Simulation summary

According to DFT (PBE), the (1 0 0) BiSbTe3 surface (Immm, orthorhombic) (6.8 Å thick layer) has an electron work function of 4.51 eV.